Simulation summary

Formula & Symmetry & Functional & Result \\
\hline
cesium potassium neptunium sulfide CsKNpS$_{3}$ & C2/c & r2SCAN+rVV10 & electron density-of-states effective mass 7.4 mₑ; effective DOS N$_{c}$ (T = 300 K) 5.1e+20 cm⁻³; energy difference from the first conduction band to the next with the same spin 0.03 eV; ΔE from CBM to opposite-spin CBM 1.12 eV; hole effective mass m$_{p}$* 5.3 mₑ; density of states effective mass of holes 4.5 mₑ \\
calcium copper gold silicide Ca$_{2}$CuAu$_{4}$Si$_{3}$ & P-4m2 & r²SCAN & real relative permittivity (n² − k²) at 633 nm -5.4; imaginary relative permittivity (2nk) at 633 nm 14 \\
intermetallic YSc$_{5}$Pt$_{6}$ & Cmmm & r²SCAN & wavelength of the dip in R(λ) 420 nm; reflectivity at the bottom of the spectral dip 16 % \\
intermetallic La$_{2}$CuAg$_{3}$Sn$_{4}$ & P-4m2 & r²SCAN & heat of formation -0.4 eV/atom \\
NaScSiO4 & Pnma & r²SCAN & energy separation between the two highest valence bands 0.00 eV \\
barium zinc aluminum silicide Ba$_{2}$ZnAl$_{4}$Si$_{3}$ & P-4m2 & r²SCAN & density of states at the Fermi energy 0.25 per eV per atom \\
C20H36BrCuN4 & I-4m2 & r2SCAN+rVV10 shifted to the HSE06 gap & refractive index at 589 nm (E ⊥ c) 1.62; refractive index along the c axis at 589 nm 1.59 \\
intermetallic Ta$_{5}$Rh & Cmmm & r²SCAN & heat of formation -0.2 eV/atom \\